Simulation summary

We ran r2SCAN+D3(BJ)-ATM+SOC on a neutral Zn-on-Ag antisite in Zr4AgZn (space group P4/mmm) (24-atom cell) and found that its average DOS within approximately ±0.4 eV of the Fermi level is 0.772 states/eV per atom.
When neutral antisite vanadium on the Cr sublattice in Mn3Cr2V4 (space group P-3m1, trigonal) (36-atom host supercell) is calculated with HSEsol, the average DOS within approximately ±0.4 eV of the Fermi level is 0.396 states/eV per atom.
When a P-for-Te substitution (site 1 of 2) in Sc6As2Te3Se (space group P-1, triclinic) (1 out of 9) is calculated with r2SCAN+SOC, the average DOS within approximately ±0.4 eV of the Fermi level is 0.481 states/eV per atom.
We ran PBEsol on a neutral missing La atom in Pt3RuLa2As4 (space group P-4m2, tetragonal) (30-atom host supercell) and found that its average DOS within approximately ±0.4 eV of the Fermi level is 0.562 states/eV per atom.
When CaMgLa4Se3S3 (space group P2/m) is calculated with MS-PBEl, the average DOS within approximately ±0.4 eV of the Fermi level is 0.353 states/eV per atom and the ΔH_mix relative to CaMgLa4S6 (P2/m) and CaMgLa4Se6 (P2/m) is 23.28 meV atom⁻¹.
We ran PBEsol on neutral interstitial Te in Th7Te12 (space group P-6, hexagonal) (38-atom host supercell) and found that its average DOS within approximately ±0.4 eV of the Fermi level is 0.345 states/eV per atom.
When a neutral Sb vacancy (site 1 of 2) in In5AsSb4 (space group C2/m) (30-atom cell) is calculated with HSE06, the average DOS within approximately ±0.4 eV of the Fermi level is 0.427 states/eV per atom.
When a Pb-for-Si substitution (9-fold site) in alpha-pentatantalum trisilicide (space group I4/mcm, tetragonal) (16.7% Pb doping) is calculated with PBEsol, the average DOS within approximately ±0.4 eV of the Fermi level is 0.397 states/eV per atom.
We ran BEEF-vdW on a neutral missing Zr atom in CoFeZr4 (space group I422, tetragonal) (24-atom host supercell) and found that its average DOS within approximately ±0.4 eV of the Fermi level is 1.134 states/eV per atom.
We ran HSE06 on GaPtSc (space group Pnma, orthorhombic) and found that its average DOS within approximately ±0.4 eV of the Fermi level is 0.351 states/eV per atom.
We ran LDA on TaPt2S2Se4 (space group Cm) and found that its average DOS within approximately ±0.4 eV of the Fermi level is 0.382 states/eV per atom.
When a neutral Ba-on-V antisite (6-fold site) in Ba2V5O9 (space group P4/mmm) (32-atom cell) is calculated with PBEsol, the average DOS within approximately ±0.4 eV of the Fermi level is 0.325 states/eV per atom.
When neutral antisite In on the Mg sublattice in ordered MgIn0.5Ga0.5 (space group P4/mmm, tetragonal) (32-atom host supercell) is calculated with rVV10, the average DOS within approximately ±0.4 eV of the Fermi level is 0.393 states/eV per atom.
When a neutral missing Zn atom (site 3 of 3) in Zn11Ca (space group I41/amd, tetragonal) (24-atom host supercell) is calculated with OFR2, the average DOS within approximately ±0.4 eV of the Fermi level is 0.243 states/eV per atom.
We ran HSE03 on MoZrSi (space group Pnma, orthorhombic) and found that its average DOS within approximately ±0.4 eV of the Fermi level is 0.378 states/eV per atom.
We ran HSE06 on a Zr-for-Hf substitution in Pt9Hf2Sb (space group P4/mmm, tetragonal) (1 out of 4) and found that its average DOS within approximately ±0.4 eV of the Fermi level is 0.260 states/eV per atom.
We ran r2SCAN on Cr3Ta4C7 (space group R3, rhombohedral) and found that its average DOS within approximately ±0.4 eV of the Fermi level is 0.260 states/eV per atom, its electron spin polarization in an energy window around EF is 10.70 % and its maximum atom-resolved spin moment is 2.362 Bohr magnetons.
We ran HSE06 on a Ga-for-Sn substitution in Sn3NiPd2La3 (space group P31m, trigonal) (1 out of 9) and found that its average DOS within approximately ±0.4 eV of the Fermi level is 0.274 states/eV per atom.
When neutral antisite Ta on the Ir sublattice (next to 12 Ir) in Ir7Ta (space group Fm-3m, cubic) (32-atom host supercell) is calculated with LDA, the average DOS within approximately ±0.4 eV of the Fermi level is 0.765 states/eV per atom.
We ran LAK on a neutral missing Al atom (next to 6 Al and 6 Zr) in Al2Zr3HfC2 (space group P3m1, trigonal) (32-atom host supercell) and found that its average DOS within approximately ±0.4 eV of the Fermi level is 0.377 states/eV per atom.
When an As-for-Sb substitution (next to 4 Ca and 8 Sb) in calcium diantimonide (space group Fddd, orthorhombic) (1 out of 16) is calculated with PBEsol (remark: doubtful), the average DOS within approximately ±0.4 eV of the Fermi level is 0.323 states/eV per atom.
We ran vdW-DF3-opt1 on a W-for-Ti substitution in TiZr2HfN4 (space group P-6m2, hexagonal) (1 out of 4) and found that its average DOS within approximately ±0.4 eV of the Fermi level is 0.321 states/eV per atom.
We ran rev-vdW-DF2 on Al12Co7 (space group P-1, triclinic) and found that its average DOS within approximately ±0.4 eV of the Fermi level is 0.596 states/eV per atom.
When Ga2TaSr3O9 (space group P-3m1, trigonal) is calculated with PBEsol, the average DOS within approximately ±0.4 eV of the Fermi level is 0.448 states/eV per atom.